Ge1 Nb1 O8 Sc1 Si1 in I-4m2
functional: LDA
shear sound speed (polycrystalline): 4.468 km s⁻¹
elastic-constant Debye temperature T_D: 678.2 K

Al5PAs4 in R3m
functional: GGA-PBE
shear sound speed (polycrystalline): 3.500 km s⁻¹
elastic-constant Debye temperature T_D: 407.0 K

Bi2 In1 Sb1 Se3 Te3 in Cm
functional: PET-OMat-S+D3(BJ) (machine-learned potential)
shear sound speed (polycrystalline): 1.549 km s⁻¹
elastic-constant Debye temperature T_D: 166.4 K

ordered Cd0.25Mg0.75O in Pm
functional: GGA-PBEsol
shear sound speed (polycrystalline): 3.053 km s⁻¹
elastic-constant Debye temperature T_D: 436.0 K

Si2Se3S in C2
functional: SevenNet-l3i5+D3(BJ) (machine-learned potential)
shear sound speed (polycrystalline): 2.150 km s⁻¹
elastic-constant Debye temperature T_D: 245.6 K

ordered BaI1.75Cl0.25 in Pm
functional: r²SCAN
shear sound speed (polycrystalline): 1.255 km s⁻¹
elastic-constant Debye temperature T_D: 121.2 K

Al4P2AsSb in R3m
functional: GGA-PBE
shear sound speed (polycrystalline): 3.486 km s⁻¹
elastic-constant Debye temperature T_D: 401.6 K

ordered Sr0.5Ca0.5Au2O4 in I-4
functional: MACE-MPA-0 (machine-learned potential)
shear sound speed (polycrystalline): 2.121 km s⁻¹
elastic-constant Debye temperature T_D: 292.1 K

yttrium iron cobalt boride (Y2Fe3CoB4) in C222
functional: MACE-MPA-0 (machine-learned potential)
shear sound speed (polycrystalline): 3.846 km s⁻¹
elastic-constant Debye temperature T_D: 550.5 K

Pb6Se2STe3 in Cm
functional: PET-MAD-S 1.6 (machine-learned potential)
shear sound speed (polycrystalline): 1.663 km s⁻¹
elastic-constant Debye temperature T_D: 174.1 K

Ti-Pt-Sn-Pb compound Ti4Pt4SnPb3 in P-43m
functional: MACE-MPA-0 (machine-learned potential)
shear sound speed (polycrystalline): 1.827 km s⁻¹
elastic-constant Debye temperature T_D: 221.9 K

ordered Mg0.5Cd0.5Sn0.5Ge0.5O3 in R3
functional: GGA-PBEsol
shear sound speed (polycrystalline): 3.689 km s⁻¹
elastic-constant Debye temperature T_D: 550.9 K